Crystal	Space group	Method	Result
MgNi2O4	P-1	r2SCAN+U shifted to the HSE06 gap	index of refraction at 43° to the a-axis for a wavelength of 589 nm 2.19; index of refraction at 589 nm for light polarized 42° from the c-axis 2.69; refractive index at 589 nm for light polarized at 4° to b 3.26
Br6Ca2Mn	P-31m	r2SCAN+U+rVV10	electron mass m* in the basal (ab) plane 1.6 m_e
Mg6Pd16Si7	Fm-3m	r2SCAN	average QTAIM atomic volume of Mg 6.1 Å³; average QTAIM atomic volume of Pd 19.5 Å³; average QTAIM atomic volume of Si 12.4 Å³
MgZrAu2Ga2	P-6m2	r2SCAN	Zr 4d PDOS at EF (states/eV/Zr atom) 0.71; Au 5d PDOS at EF (states/eV/Au atom) 0.057; Ga 4s PDOS at EF (states/eV/Ga atom) 0.031; Ga 4p PDOS at EF (states/eV/Ga atom) 0.17
Al2FeO12P3	P1	r2SCAN+U	pressure derivative of the band gap 18.0 meV/GPa; computed ∂Eg/∂(ln V) -0.20 eV; volume dependence of the magnetic moment, ∂ln m/∂ln V 0.01; B 11.1 GPa
BiO4Ta	I41/a	r2SCAN shifted to the HSE06 gap + SOC	refractive index n (λ → ∞) 2.32; clamped-ion dielectric permittivity ε(∞) 5.39; refractive index n (λ = 589 nm) 2.41; birefringence in the long-wavelength limit 0.085; double refraction for 589 nm light 0.104; Abbe number (νd) 21
CsK2CeF6	R3	r2SCAN+U	electric field gradient Vzz at Cs 5.75 ×10²¹ V/m²; asymmetry parameter of the electric field gradient at Cs 0.00; absolute value of eQV_zz/h at the cesium nucleus 0.477 MHz; highest nuclear quadrupole resonance frequency of cesium 0.102 MHz
CaGeLa2O6	R-3	r2SCAN	electron effective mass mn* (density of states) 11 m_e; effective conduction band density of states (300 K) 8.8e+20 per cm³; energy separation to the next conduction band 0.02 eV; hole effective mass mh* 1.5 m_e; hole density-of-states effective mass 3.5 m_e; valence band effective density of states Nv at 300 K 1.7e+20 per cm³
CePu4Co3	P4/mbm	r2SCAN	interband imaginary permittivity ε″ at 0.5 eV 96; interband imaginary permittivity ε″ at 0.75 eV 70; interband imaginary permittivity ε″ at 1 eV 56; interband imaginary permittivity ε″ at 1.25 eV 47; interband imaginary permittivity ε″ at 1.5 eV 42; interband imaginary permittivity ε″ at 2 eV 31
Ca6Mg7	R-3m	r2SCAN	enthalpy of formation -0.08 eV atom⁻¹
Ag4S8ScY3	R-3m	r2SCAN+rVV10 shifted to the HSE06 gap	ordinary index no at 589 nm (E ⊥ c) 2.81; index of refraction along c at a wavelength of 589 nm 2.68
AlGaSb2	P-4m2	r2SCAN+rVV10	stiffness coefficient c11 107 GPa; stiffness coefficient c12 21.8 GPa; stiffness coefficient c13 41.1 GPa; stiffness coefficient c33 87.8 GPa; stiffness coefficient c44 42.3 GPa; stiffness coefficient c66 23.4 GPa